SevenNet-l3i5 (machine-learned potential) gives the (110) face of tetragonal Pt4Fe [I4/m, No. 87] (slab thickness = 13.0 Å) a surface energy of 1.6 J/m2.